GaN [P63mc], recoiling Ga atom, wurtzite structure, bonded to 4 N, 192-atom cell at 0 K, kicked about 3° off [11-20], 33° from pointing at a bonded neighbour, on a line that passes 0.2 Å from the Ga atom 3.2 Å ahead, one trajectory after a recoil of 74 eV
functional: r2SCAN molecular dynamics
remark: the pseudopotentials are a few % off in the closest collision
time of maximum E_pot: 112.0 fs
distance between the recoiling atom and its original site at the time of maximum PE: 2.48 Å
minimum Ga–Ga distance reached in the cell: 1.30 Å
minimum Ga–N pair separation r_min attained in the simulation box: 1.38 Å
minimum N–N distance reached in the cell: 1.37 Å